First-principles data

We ran SCAN on orthorhombic Ga₂Al₃NP₄ (space group Imm2, No. 44) (remark: doubtful: it includes the strain energy of another functional's geometry) and found that its excess enthalpy over a mechanical mixture of Imm2 Ga₅NP₄ and Imm2 Al₅NP₄ is 22.53 meV per atom.